PBEsol on r2SCAN+rVV10 geometries predicts that a free-standing TiO2(110) thin film (rutile, P42/mnm, 6 cation layers) (2 × 1 lateral supercell, no passivation, Sm_Ti ×2 and V_O ×1 per 38 Å² cell, dopants in the mid-slab layers) (remark: not checked against measurements) has a solution energy (taking up bixbyite Sm2O3 and giving off rutile TiO2) of 0.571 eV per Sm and an unsigned change in vacuum-level step relative to the undoped film of 0.45 eV.

a mean-field microkinetic model on rev-vdW-DF2 (worse than guessing on published processes) predicts that W deposition on an W(110) substrate by thermal ALD with sequential exposures to WF6 and then CH3CH2OH (doses: 10 Pa for 2 s then 100 Pa for 10 s, with 5 s purges) (remark: this model missed its lab check; no growth of W, with solid C favoured; that may be false, as this functional puts deposition too far uphill) has a net growth per cycle of tungsten at a deposition temperature of 300 °C of 0.00 atoms/nm² and a net growth per cycle of tungsten at a deposition temperature of 400 °C of 0.00 atoms/nm².

PBEsol at r2SCAN's lattice gives the (N_O–V_Sc) defect complex in bixbyite Sc2O3 (charge +1, C1 symmetry, local vibrational mode: the highest of 2) (remark: its lab check passed, but had no case like this) a harmonic wavenumber ν̃ of 1045 cm-1.

r2SCAN on HSE06 geometries gives the (Ca_Al–Ga_Al) defect complex in alpha-Al2O3 (q = 0, S = 1/2, approximately C1 symmetry) a total spin population on the Al atoms of -0.01 electrons, a total spin population on the Ca atoms of 0.01 electrons, a total spin population on the Ga atoms of -0.01 electrons and a total spin population on the O atoms of 1.01 electrons.

HISS predicts that the (Zr_Si–H_i) defect complex in quartz (SiO2) [P3221] (total magnetic moment 0 μB for q = +1 and 1 μB for q = 0) (remark: one charge is never the lowest (negative U); such barriers missed their lab check, and real ones can be far lower) has a nonradiative electron capture barrier in the Marcus approximation, charge state +1 before capture of 0.30 eV.

r2SCAN gives the (C_O–Ti_In) defect complex in bixbyite In2O3 [Ia-3] (charge +1, C1 symmetry, atom: the defect's C, with 1 O, 1 Ti and 2 In as neighbours) an Einstein frequency along the stiffest axis (all other atoms fixed) of 741 cm-1, a ν̃_E (intermediate-stiffness axis, all other atoms fixed) of 540 cm-1 and an Einstein wavenumber along the softest principal axis (all other atoms fixed) of 449 cm-1.

optB88-vdW//rev-vdW-DF2 gives the reaction CoCp(CO)2* → Co(cyclo[CCHCHCHCH])(CO)2* + H* on Si-terminated CoSi2(111) precovered with 5.4 CH3 per nm² (1.49 nm² cell) (remark: the same calculation in rev-vdW-DF2 missed its lab check on clean surfaces' barriers; the surface itself rearranges; it binds differently on the clean surface) a transition-state energy relative to that on the clean surface, both referenced to the gas phase of -0.03 eV.

HISS gives Pt_C in cubic C [Fd-3m] (total magnetic moment 3 μB for q = -1 and 2 μB for q = -2) (remark: this method missed its lab check) a (-/2-) double acceptor level above the valence band of 5.75 eV and a (-/2-) double acceptor level below the conduction band of 0.27 eV.

LAK on r2SCAN geometries predicts that an In atom (bonded to 6 O; 3.74 Å from the defect) at interstitial H (charge +1; as a hydroxyl; nearest metals Zn at 2.4 Å, Zn at 2.5 Å, Zn at 2.5 Å, Zn at 2.7 Å and In at 3.2 Å) in In-Ga-Zn oxide (amorphous, 1:1:4 metal atomic ratio) (remark: such values missed their lab check, which had only other elements; a learned potential made the glass) has a ¹¹⁵In NQCC (C_Q) of 42 MHz.

r2SCAN with a full core hole predicts that an O atom (neighbours Ga at 1.85 Å (which has 4 O), Ga at 1.91 Å (4 O), In at 2.29 Å (5 O); 1.82 Å from the defect) at an O vacancy (charge +2; the missing O was bonded to 1 In, 2 Ga and 1 Zn; nearest metals Ga at 1.9 Å, Ga at 2.2 Å, Zn at 2.3 Å, In at 2.7 Å and Ga at 3.0 Å) in amorphous In-Ga-Zn oxide (In:Ga:Zn = 2:3:1) (1 eV broadening, energy scale calibrated to ZnO's measured peak) (remark: such values missed their lab check; a learned potential made the glass) has an onset energy of the oxygen K-edge NEXAFS spectrum at the 0.25 Mb level of 532.17 eV, a normalized first moment of the O K-edge XAS spectrum over 528–548 eV of 538.53 eV, an O K-edge XAS peak position (1st of 4 peaks) of 533.6 eV, an energy of the 2nd of 4 peaks in the O K-edge XANES of 536.9 eV, an O K-edge absorption peak energy (3rd of 4 peaks) of 540.1 eV and a location of the 4th of 4 maxima in the O K-edge absorption cross-section of 544.4 eV.

r2SCAN+rVV10 gives Ca and Sn co-doped wurtzite GaN (25% and 25% of cation sites, respectively) (σ = 0, Ga24Ca12Sn12N48 SQS (one configuration), lowest path found for P reversal of 48 f.u., no constraint on the path) (remark: not checked against measurements) a ferroelectric switching barrier of 66.7 meV per formula unit.

DD-r2SCAN predicts that the (Nb_Hf–N_i) defect complex in monoclinic HfO2 [P21/c] (ground-state configuration in each charge state) (remark: not checked against measurements) has a (2+/0) transition level above the valence band of 2.62 eV, a pressure coefficient of the (+2/0) transition level relative to the valence band maximum of 19 meV/GPa and a pressure derivative of the (+2/0) level depth below the conduction-band minimum of -11 meV/GPa.

B3LYP-D4/C-PCM predicts that the fourth intermediate in the aqueous cleavage of the Si-N bond of SiF3-N(SiH3)2 (a cluster model of silicon nitride) by H2O2 (keeping its O-O bond) (3 further explicit waters, etchant at 1 mol/L, associative path; at this point: adduct) has a Si–N(leaving group) distance of 1.977 Å.

RPBE//r2SCAN+rVV10 predicts that the reaction N(surface) + H2O(g) + 1/2 H2(g) → O(surface) + NH3(g) on initially pristine NbN (100), with 5.2 N per nm² replaced by O (0.78 nm² slab cell) (remark: not checked against measurements; the slab may be too thin) has a coverage-averaged reaction energy, 0 → this coverage of -0.52 eV and an average ΔE of reaction over the coverage range from 2.6 per nm² to the present coverage of -0.62 eV.

DD-PBE0 predicts that a substitutional H on an O site in amorphous indium hafnium oxide (In/Hf = 5/1) (Fermi level at the conduction-band minimum, relative to ½O2 and ½H2) (remark: a learned potential made the glass; not checked against measurements; some of its traps are shallow in r2SCAN, and may ionise in a larger cell) has a standard deviation of the site-dependent formation energy for the charge state q = -1 of 0.72 eV.

r2SCAN gives an O atom (bonded to 2 Ga and 1 Zn; 3.77 Å from the defect) at an O vacancy (charge +2; the missing O was bonded to 1 Ga and 3 Zn; nearest metals Zn at 2.3 Å, Zn at 2.4 Å, Zn at 2.7 Å, Ga at 3.0 Å and Ga at 3.5 Å) in amorphous Ga-Zn-O with Ga:Zn = 1:2 (remark: such values missed their lab check; a learned potential made the glass) a nuclear quadrupole coupling constant C_Q of ¹⁷O of 5.24 MHz and an EFG asymmetry parameter η of 0.82.